Simulation summary

## InPS₃Se [No. 1], -1.5% uniaxial strain along [001]
r²SCAN results
distance from S to its farthest first-shell neighbor: 2.051 angstrom
mean strain normal to the load axis: 0.468 %

## BaAg₂GeSSe₃ [No. 1], +1% uniaxial strain along [100]
HSE results
distance from S to its farthest first-shell neighbor: 2.825 angstrom
mean strain normal to the load axis: -0.259 %

## Ni₂PdS₄ [No. 65], at 6 GPa
r²SCAN results
distance from S to its farthest first-shell neighbor: 2.359 angstrom
volume change: -5.746 %

## Al₄S₄TeSe [No. 8], -3% biaxial strain in the (100) plane
r²SCAN+D3(BJ) results
distance from S to its farthest first-shell neighbor: 2.378 angstrom
out-of-plane strain ε⊥ for the (100) orientation: 3.106 %

## Cs2SrMg2S4 [C2/m], -0.8% biaxial strain in the (001) plane
HSE results
distance from S to its farthest first-shell neighbor: 2.506 angstrom
out-of-plane strain ε⊥ for the (001) orientation: 0.427 %

## Ta₆Te₃S [No. 38], -3% uniaxial strain along [010]
r²SCAN+D3(BJ) results
distance from S to its farthest first-shell neighbor: 2.609 angstrom
mean strain normal to the load axis: 1.037 %

## Pb₄Se₂STe [No. 8], +1% uniaxial strain along [001]
HSE results
distance from S to its farthest first-shell neighbor: 3.100 angstrom

## GeSb₂S₂Te₂ [No. 160], +3.6% shear strain between [11-20] and [0001]
r²SCAN+rVV10 results
remark: doubtful: two programs disagree under rVV10
distance from S to its farthest first-shell neighbor: 2.916 angstrom

## FeCr₂S₄ [No. 12], -1.6% biaxial strain in the (001) plane
r²SCAN results
distance from S to its farthest first-shell neighbor: 2.419 angstrom
out-of-plane strain ε⊥ for the (001) orientation: 0.651 %

## Bi₂S₂Te [No. 12], +0.75% uniaxial strain along [100]
r²SCAN+D3(BJ) results
distance from S to its farthest first-shell neighbor: 2.757 angstrom
mean strain normal to the load axis: -0.263 %

## NbAsS [Immm]
GGA-PBEsol results
distance from S to its farthest first-shell neighbor: 2.640 angstrom

## Hf2ZrS6 [Cm], -1% uniaxial strain along [100]
r²SCAN results
distance from S to its farthest first-shell neighbor: 2.618 angstrom
mean strain normal to the load axis: 0.494 %